| formula | symmetry | case | method | result |
|---|---|---|---|---|
| orthorhombic CoNi2Al3 | Cmmm | (100) surface plane, 8.1 Å film | PBEsol | surface energy 1.87 J/m2 |
| bcc Rb | - | - | r2SCAN | density of states within about 0.4 eV of the Fermi level 0.875 states/eV per atom |